DFT results

We ran r²SCAN on Ba1 Mn1 P2 V1 (I-4m2) (remark: doubtful: the cells may be in different spin or electronic states, so their differences needn't come from the stated change) and found that its elastic constant C13 is 40.48 GPa, its elastic constant C33 is 105.2 GPa, its elastic constant C44 is 33.18 GPa, its maximum spin magnetic moment on a single atom is 3.297 Bohr magnetons and its orbital moment m_orb of the most strongly magnetic element is 0.021 Bohr magnetons. When Al1 Cu4 Zn1 (P-1) is calculated with GGA-PBEsol (remark: doubtful: it relaxed to a cell whose proportions differ from the given one's by over 8%), the near-Fermi-level density of states (DOS, window half-width ≈ 0.2 eV) is 0.266 states/eV per atom. We ran BEEF-vdW on LiSmPd2P2 (P-3m1) (on the lattice of LiSmCu2P2) and found that its net magnetic moment μ is 0.93 μ_B/atom. When BaYLiS3 (P21/m) is calculated with r²SCAN, the V/N is 24.8 Å3/atom. We ran r²SCAN on CaPt6B2 (P6/mmm) (at 4.5 GPa) and found that its near-Fermi-level density of states (DOS, window half-width ≈ 0.2 eV) is 0.280 states/eV per atom. We ran GGA-PBEsol on Cs2 F5 O1 Rb1 V1 (I4mm) and found that its maximum spin magnetic moment on a single atom is 0.702 Bohr magnetons. When C10H8BrP3O2 (P21/m) is calculated with rVV10, the softest optical mode frequency at q = 0 (negative if unstable) is -76.43 1/cm. We ran LDA on Br3 Pb1 Rb1 (R-3c) (remark: doubtful: the result may have an error that comes from the set-up or the analysis) and found that its electron band mass is 0.33 m0. When Co2 Ni1 Zr2 (Immm) ((001) biaxial strain, ε = +1.6%) is calculated with MACE-MPA-0 (machine-learned potential), the V/N is 15.5 Å3/atom. When Nb5 Pd1 Ta1 Ti1 (Immm) is calculated with PET-OMat-S (machine-learned potential), the formation energy from the elements is -0.05 eV per atom. We ran rev-vdW-DF2 on Mo2 Se6 Ti1 (C2/m) and found that its near-Fermi-level density of states (DOS, window half-width ≈ 0.2 eV) is 0.297 states/eV per atom. We ran GGA-PBEsol on Ag3 Bi1 In1 Sn1 (R3) (sheared by +3% between the [0001] and [1-100] axes) and found that its near-Fermi-level density of states (DOS, window half-width ≈ 0.2 eV) is 0.361 states/eV per atom. When Cl4 Li1 Lu1 (I4_1/a) is calculated with r²SCAN, the a is 6.352 Å, the unit-cell parameter c is 12.95 Å, the density is 4.117 g/cm³, the mean nearest-neighbour (NN) spacing is 2.409 Å, the shortest center-to-vertex distance in the Li coordination polyhedron is 2.357 Å and the longest Li–neighbour distance in the first coordination sphere is 2.357 Å. When Pt2RhCo4Ni (P4/mmm) is calculated with GGA-PBEsol (remark: without LO-TO splitting), the highest-frequency Γ mode without LO–TO splitting is 264 1/cm. We ran GGA-PBEsol on Ni1 Pt3 (P4/mmm) (+1.6% strain applied along the [001] axis) and found that its calculated E_gap is 0.00 eV. When Pt2 S4 Se2 Sn1 (P3m1) ((0001) biaxial strain, ε = +0.75%) is calculated with HSE06+D3, the V/N is 21.1 Å3/atom.